Simulation summary

Formula & Symmetry & experiment & Method & Formation energy per atom [eV atom⁻¹] \\
\hline
tetragonal Zn$_3$BeSe$_4$ & I$\bar{4}$2m & - & r²SCAN+rVV10 & -0.8 \\
monoclinic Nb$_5$In$_2$ & C2/m & - & r2SCAN & 0.0 \\
monoclinic CrGa$_{31}$Sb$_{24}$As$_8$ & Cm & - & r²SCAN+rVV10 & -0.2 \\
orthorhombic lead zirconate & Amm2 & - & r2SCAN & -2.7 \\
rhombohedral Sn$_3$Bi$_2$Sb$_6$ & R$\bar{3}$m & - & r²SCAN+rVV10 & 0.0 \\
orthorhombic vanadium disilicide & Fddd & VSi2 (hexagonal, P6222): formation enthalpy -122.2 kJ/mol (298 K) & r2SCAN & -0.4 \\
monoclinic Sr$_2$NiTeO$_6$ & P2$_1$/c & - & r²SCAN+U & -2.2 \\
Li2AgAl & F-43m & - & r2SCAN & -0.2 \\
rhombohedral BiGeTe$_3$ & R$\bar{3}$ & - & HSE06+D3 & -0.2 \\
monoclinic BaLaN$_4$ & C2 & - & r2SCAN & -0.8 \\
trigonal NaSr$_2$Ta$_3$O$_9$ & P$\bar{3}$m1 & - & r2SCAN & -3.1 \\
rhombohedral GeAs$_2$Se$_4$ & R$\bar{3}$m & - & r²SCAN+rVV10 & -0.1 \\